First-principles data

PBEsol ΔSCF on r²SCAN+rVV10 geometries run on fluorinated (-111) surface of monoclinic HfO2 with 18.3 F atoms per nm², C atom (bonded to 3 H and N; 1.7 Å above the adsorbate-free surface's top heavy atom) of intact adsorbed HfCp(NMe2)3, coverage 0.76 × 10¹⁴ cm⁻² (remark: its lab check passed, but had no case like this; the surface is metastable, as it has a lower form; a bond of the surface opens) finished: core-level C 1s binding energy (from the vacuum level of the adsorbate-free surface, calibrated to one measured line) = 291.36 eV
RPBE//r²SCAN+rVV10 run on Si0.5Ge0.5(100) 2×1 with a single Cl bonded to each dimer atom, etch step (*Si)GeCl3 + Cl(g) → *Si• + GeCl4(g) (Cl• breaking the last Ge-Si back bond, from the Ge side; once the site has reacted with 2 Cl2), four-coordinate germanium site, initial bond distances 2.17, 2.17 and 2.17 Å to chlorine and 2.52 Å to silicon, 1.22 nm² cell (remark: not checked against measurements; includes the strain of a crowded layer; its electronic state is in doubt; one random arrangement of the alloy) finished: desorption energy of the gaseous product = -0.20 eV